Computed values

Q³ α-cristobalite SiO2(101) surface (4.9 SiOH nm⁻²), band of the Si-O stretch of OH bonded to Si (mixed with the bend of OH bonded to Si; motion of the slab's own bonds; 7 modes per cell) at the reacting site before the step O-SiMe3* + Al2Me6 → O-Al2Me5* + SiMe4 (earlier: SiMe3(NMe2) binds at O-H and loses NMe2 as HNMe2), computational cell 1.6 nm² in area; r2SCAN+rVV10 (remark: such values missed their lab check in r2SCAN+rVV10); ω_harm (lowest mode of the band): 889 1/cm; highest harmonic normal-mode frequency within the band: 975 1/cm; harmonic wavenumber for polarization perpendicular to the surface: 931 1/cm; harmonic wavenumber for an electric field parallel to the surface: 912 1/cm